First-principles data

## gas-phase dissociative electron attachment e⁻ + AsCl2(NHMe) → AsCl2⁻ + NHMe
PBE0-D3(BJ)//ωB97X-D3(BJ) results
remark: not checked against measurements; a ground state's spin is unsure
0 K thermochemical threshold energy: 1.02 eV

## Si0.5Ge0.5(100), with OH on each dimer's Si and H on its Ge, on alternate sides of the row, reaction Ge-H* + aniline → Ge-NHPh* + H2, supercell area 1.22 nm², p_gas = 10 Pa
transition-state theory on optB88-vdW//r²SCAN+rVV10 results
remark: r2SCAN+rVV10 missed its lab check on sticking probabilities; one random arrangement of the alloy; with estimated vibrations
log10 of net reaction events per site per second at 150 °C, disregarding competing reactions: -11.7
log10 of net reaction events per site per second at 250 °C, disregarding competing reactions: -9.7
log10 of net reaction events per site per second at 350 °C, disregarding competing reactions: -8.4
log10 of net reaction events per site per second at 450 °C, disregarding competing reactions: -7.4

## amorphous 3:1:1 indium-gallium-zinc oxide, In atom (bonded to 6 O; 3.92 Å from the defect) at an O vacancy holding one H (charge +1; as H on metal; the missing O was bonded to 2 In and 1 Ga; nearest metals Ga at 1.6 Å, In at 2.2 Å, In at 2.6 Å, In at 3.2 Å and In at 3.6 Å)
r²SCAN results
remark: such values missed their lab check, which had only other elements; a learned potential made the glass; the sign means little, as η is near 1
¹¹⁵In NQCC (C_Q): -164 MHz
electric-field-gradient (EFG) asymmetry η: 0.95

## HfZrO4 (Cmmm), interstitial W
DD-RSH-CAM results
nearest-neighbour W–O distance, charge state +6: 1.86 angstrom
nearest-neighbour W–O distance, charge state +5: 1.88 angstrom
nearest-neighbour W–O distance, charge state +4: 2.00 angstrom
nearest-neighbour W–O distance, charge state +3: 2.02 angstrom
nearest-neighbour W–O distance, charge state +2: 2.06 angstrom
nearest-neighbour W–O distance, charge state +1: 2.13 angstrom

## Gd-doped wurtzite AlN with Gd on 25% of cation sites, no applied stress, one quasirandom Al₃₆Gd₁₂N₄₈ supercell, single-domain homogeneous reversal by way of the h-BN-type structure
GGA-PBEsol results
remark: the same calculation in r2SCAN+rVV10 missed its lab check; real films switch at far lower fields
intrinsic coercive field from the maximum slope of the switching path, forward: 25.8 MV/cm
intrinsic switching field from the maximum slope of the energy path, backward: 23.7 MV/cm

## atomic B adsorbed on Al-terminated θ-CuAl2(001)
rev-vdW-DF2 results
remark: this method missed its lab check
ΔEf [BH₃(g)/H₂(g) reference]: -0.37 eV

## N impurity replacing O at the 180° DW on (100) in the polar o-phase (Pca2_1) of HfO₂, with the tetragonal pattern reversed and the polar layers in register, charge -1, defect at (0.25, 0.75, 0.25) of the non-polar parent's cell, 3-fold O site, one defect per 51 Å² of wall
HSE06 on r²SCAN+rVV10 geometries results
remark: not checked against measurements; uncorrected for its images' field, which can attract the wall
binding energy of the defect to the domain wall, positive for attraction: 0.056 eV
abs(ΔE) between the two domains: 0.003 eV

## loss of one H atom from adsorbed C₂H₅ to the surface, forming C₂H₄* and H*, on Si-terminated NbSi₂(101̄2)
rev-vdW-DF2 results
remark: this method missed its lab check; the barrier may be too low, as DFT didn't follow the whole path
energy barrier for the surface reaction from the adsorbed initial state: 1.44 eV

## O vacancy with added N near the amorphous Al₂O₃/amorphous InGaZnO₄ interface, at a depth of 2.4 Å in amorphous InGaZnO₄ from interface 1
r²SCAN results
remark: one site in one model; a nearby site is lower; a lower state of another sort isn't counted; a lower structure may be missing; includes a wider rearrangement of the stack; its depth differs with its charge; not checked against measurements
ΔE_pass relative to N₂ molecules, EF at mid-gap of a-InGaZnO₄ (negative = exothermic): 2.06 eV
E_reaction (passivation by NH₃, −3/2 H₂) at EF = E_midgap of a-InGaZnO₄, negative for exothermic: 3.05 eV

## Cu-for-Mo substitution in amorphous Mo₂C, avg. over sites
RPBE on r²SCAN geometries results
remark: not checked against measurements; a learned potential made the glass; sites were chosen for an easy hop of the host's atom
solute–vacancy binding energy for an adjacent Mo vacancy (positive = attraction): 0.21 eV

## surface-bound SiCl₃N(CH₃)₂ on silicon-terminated C54-TiSi₂(111)
detailed balance with unit sticking on optB88-vdW//rev-vdW-DF2 results
remark: the same calculation in rev-vdW-DF2 missed its lab check on binding energies
log10 of the desorption rate constant in s⁻¹ at 200 °C: 9.8
log10 of the desorption rate constant in s⁻¹ at 300 °C: 11.1
log10 of the desorption rate constant in s⁻¹ at 400 °C: 12.0

## gaseous CuCp(N2), name: (cyclopentadienyl)(dinitrogen)copper
ωB97X-D3(BJ) results
r(Cu-C) (center to ligand): 2.197 angstrom
r(Cu-N) (center to ligand): 1.845 angstrom
Cp(centroid)–Cu–N: 180 degrees

## amorphous SiO2 with 4.1 OH per nm², reaction [C4H12NSi]* + Mo(CO)6 → [C4H12NSi]Mo(CO)5* + CO at a full inhibitor layer of bis(dimethylamino)dimethylsilane (bound by SiMe2(NMe2)2 + H* → SiC4H12N* + C2H7N; 2.1 per nm²), less one molecule per cell,, 1.45 nm² cell, gas at 10 Pa
transition-state theory on r²SCAN+rVV10 results
remark: not checked against measurements; an unconfirmed saddle; one patch of a glass that a learned potential made; the reference layer relaxed to a lower form; the slab has a lower form; with estimated vibrations
log10 of net reaction events per site per second at 150 °C, disregarding competing reactions: -14.2
log10 of net reaction events per site per second at 250 °C, disregarding competing reactions: -11.4
log10 of net reaction events per site per second at 350 °C, disregarding competing reactions: -9.5

## freestanding (100)-oriented tetragonal ZrO₂ (P42/nmc) thin film with a thickness of 8 cation layers, hkl for a 3.6 × 3.6 × 5.2 Å cell, 3 O_ads (peroxo) per 37 Å² cell per side
one-shot HSE06 on r²SCAN+rVV10 orbitals and geometries results
remark: not checked against measurements; it may have no barrier to the lower form; rough, as the bare film leaves this phase; only metastable
energy to add oxygen from O₂ to the adsorbate-free film as peroxide, per added atom (negative if downhill): 0.887 eV

## clean W(110), (dimethylamino)dimethyl(octyl)silane adsorbed, in-plane cell area 1.48 nm²
transition-state theory on optB88-vdW//r²SCAN+rVV10 results
remark: not checked against measurements; crowded by its periodic images
Arrhenius Ea for molecular desorption at 250 °C: 2.11 eV
decadic logarithm of the molecular desorption rate constant in s⁻¹ at 150 °C: -3.5
decadic logarithm of the molecular desorption rate constant in s⁻¹ at 250 °C: 1.3
decadic logarithm of the molecular desorption rate constant in s⁻¹ at 350 °C: 4.5
decadic logarithm of the molecular desorption rate constant in s⁻¹ at 450 °C: 6.8

## the gas-phase dissociative ionization e⁻ + MoCp2Me → MoCpMe⁺ + Cp + 2 e⁻
PBE0-D3(BJ)//ωB97X-D3(BJ) results
remark: not checked against measurements
0 K thermochemical threshold energy: 10.12 eV

## Cl-terminated Si(100)-(2×1), one Cl per dimer atom, etch step Cl(g) → Cl (on the site's own Si), with the surface's Ge-Si (the named bond) parted (the first reaction of Cl• near the Si-Ge back bond of (*Ge)(*Si)SiCl2; once the site has reacted with 1 Cl2; Ge in place of one of the site's Si neighbours), 1.18 nm² slab cell
r²SCAN+rVV10 results
remark: not checked against measurements; includes the strain of a crowded layer; the path was followed in a higher electronic state; without the halogen atom's spin-orbit coupling
ΔE from the separated reactants to the product: -2.66 eV

## a-InGaZnO₄ cooled at a rate of 270 × 10¹² K/s, O atom (bonded to 1 In and 3 Zn; 3.98 Å from the defect) at an O vacancy holding one H (charge -1; as H on metal; the missing O was bonded to 2 In, 1 Ga and 1 Zn; nearest metals In at 1.9 Å, Ga at 1.9 Å, Zn at 2.0 Å, In at 2.7 Å and Ga at 3.6 Å)
LAK on r²SCAN geometries results
remark: such values missed their lab check; a learned potential made the glass; it may ionize in a larger cell; metals trap two of the electrons, and in HSE06 such forms are almost never as stable as charge +1
¹⁷O quadrupole coupling constant (C_Q): -2.63 MHz

## CH₃C(CH₂)OH adsorbate on Ru/Si-terminated RuSi(110) in the CsCl structure
optB88-vdW//rev-vdW-DF2 results
remark: the same calculation in rev-vdW-DF2 missed its lab check
adsorbate binding energy (negative = attractive): -0.93 eV
ΔE_form with CH₄, H₂O and H₂ gases as the energy reference: 2.38 eV

## atomic Cl adsorbed on fluorinated rutile TiO2(110), with 5.2 terminal F and 5.2 bridging F per nm², θ = 0.87 nm⁻²
r²SCAN+rVV10 results
remark: a self-trapped state could be lower; the gap nearly closes, so it's sensitive to the cell and method; the surface is metastable, as it has a lower form; a bond of the surface opens
shortest bond from adsorbate Cl to surface Ti: 2.18 angstrom

## adsorbed Ag cluster of size n = 4 on Mo(110), lowest-energy structure found, unreacted with the surface
r²SCAN+rVV10 results
remark: this method missed its lab check
energy per atom to break the cluster up completely into isolated adatoms on the surface: 0.15 eV
E_(N−1) + E1 − EN (adsorbed clusters and isolated adatom): 0.26 eV
E_f/atom, referenced to the bulk metal: -0.05 eV
average binding energy per atom of the supported cluster, free-atom reference (positive = bound): 3.22 eV
fragmentation energy into adsorbed clusters of 2 and 2 atoms: 0.35 eV

## monolayer of MoS2, one impact of a neutral 25 eV H atom, incident along the normal, on a line that passes 1.44 Å from S at the top and 1.89 Å from S at the top, slab at 0 K
PBEsol molecular dynamics results
remark: not checked against measurements; one trajectory, not a mean
greatest recoil energy of any of the slab's atoms: 0.01 eV

## In-doped wurtzite AlN with In on 8.33% of cation sites, filling adjacent (0001) planes one after another, Al₄₄In₄N₄₈ supercell, zero stress
HSE results
basal-plane static dielectric constant at fixed strain: 8.04
ε33^S (static): 9.35

## undercoordinated Si atom with three C neighbours near the interface of 4H-SiC/SiO₂ on the polar faces of the 4H-SiC, 0.8 Å into the 4H-SiC from interface 1, the Si face, (0001), of 4H-SiC against SiO2, total charge +1, reaction: Si-H + H on an anion → bare Si + H2
r²SCAN + harmonic transition-state theory results
remark: one path at one site in one model; the H2 is bound to the site; only H's modes are counted; no tunnelling; the same calculation in HSE06 missed its lab check
factor by which the forward reaction is faster with hydrogen than with deuterium at 125 °C: 5.3
factor by which the forward reaction is faster with hydrogen than with deuterium at 400 °C: 2.8
KIE (kH/kD) of the reverse reaction at 125 °C: 2.5
KIE (kH/kD) of the reverse reaction at 400 °C: 2.0

## bare (110) face of RuAl, C atom (bonded to H and 2 C) of intact adsorbed aniline, θ = 1.00 nm⁻²
PBEsol ΔSCF on r²SCAN+rVV10 geometries results
remark: not checked against measurements
C 1s core-level shift relative to C bonded to H and 2 C in gas-phase aniline (heavy-atom neighbors at 1.39 and 1.40 Å), with the work function of the adsorbate-free surface added: -0.75 eV

## gaseous [ZnH(NEt2)]2
PBE0-D3(BJ) results
Zn-L bond length (L bound through H): 1.541 angstrom
shortest centre–ligand Zn–N bond length: 2.034 angstrom
longest Zn-N bond length, centre to ligand: 2.038 angstrom
IAO atomic charge at the Zn center: 1.20 e
net atomic charge of the central zinc atom by Bader partitioning: 0.92 e
r(M···M) between the two central atoms: 2.839 angstrom

## elementary step CHCHCC* → C₂H₂* + C2* on RhAl(110) with mixed Al/Rh termination
r²SCAN+rVV10//rev-vdW-DF2 results
remark: not checked against measurements
ΔrE for separately adsorbed species: -0.21 eV

## Cu₂O(100) slab with 5.6 bridge-bonded OH per nm² (native Cu oxide model), tricarbonyl(trimethylenemethane)ruthenium adsorbed on a full inhibitor layer of (dimethylamino)trimethylsilane (bound by SiMe3(NMe2) + H* → SiC3H9* + C2H7N; 2.8 per nm²), less one molecule per cell,, in-plane cell area 1.43 nm²
r²SCAN+rVV10 results
shortest distance from the molecule's O to the surface's H: 2.13 angstrom
vertical distance of the precursor's Ru above the undisturbed layer's highest heavy atom: 0.8 angstrom
net charge of the adsorbed molecule by Bader charge analysis: -0.01 e

## an intermediate of the gas-phase ligand exchange Ni(acac)2 + AlH3 → NiH(acac) + AlH2(acac), triplet, with both the old and the new bonds; acac: acetylacetonate
ωB97X-D3(BJ) results
separation of the aluminum and oxygen atoms between which the reaction forms a bond: 1.85 angstrom
Mayer bond order for the aluminum–oxygen bond established in the course of the reaction: 0.59

## Ce impurity replacing Hf at the 180° DW on (010) in the polar o-phase (Pca2_1) of HfO₂, locally Pbca wall with tetragonal-mode reversal but no polar-layer shift, moving with O going through the metal plane, one q = 0 defect per 53 Å² of wall, located at (0, 0, 0) in the non-polar parent cell
LDA on r²SCAN+rVV10 geometries results
remark: not checked against measurements
activation energy for the domain wall to step through the defect (easier direction): 0.878 eV
energy barrier for the DW to step through the point defect, hard direction of motion: 0.932 eV
largest overall uphill energy for the domain wall to get past the defect, easier of the two directions: 0.926 eV
overall activation energy for the domain wall to cross the defect, harder direction: 0.940 eV
pristine-wall migration barrier for the same area of wall: 0.840 eV

## Ni (Fm3̄m), F bound to a monovacancy, 1 bar F₂ atmosphere, ferromagnetic host with equilibrium vacancy content, ignoring any compound formation
r²SCAN on rescaled RPBE geometries results
remark: not checked against measurements; this functional tends to overestimate metals' moments
log₁₀ ceq (dissolved F atoms per host atom, T = 100 °C): -5.7
log₁₀ ceq (dissolved F atoms per host atom, T = 400 °C): -4.2
log₁₀ ceq (dissolved F atoms per host atom, T = 800 °C): -3.4

## an adlayer of (CH3)3CN on Si-terminated Mo5Si3(110), 1.01 nm² cell
rev-vdW-DF2 results
remark: not checked against measurements
mean formation energy per adsorbate at 1.0 per nm², referenced to CH₄(g), NH₃(g) and H₂(g): 1.43 eV
mean formation energy per adsorbate at 2.0 per nm², referenced to CH₄(g), NH₃(g) and H₂(g): 1.42 eV
mean formation energy per adsorbate at 3.0 per nm², referenced to CH₄(g), NH₃(g) and H₂(g): 1.78 eV
mean formation energy per adsorbate at 4.0 per nm², referenced to CH₄(g), NH₃(g) and H₂(g): 2.02 eV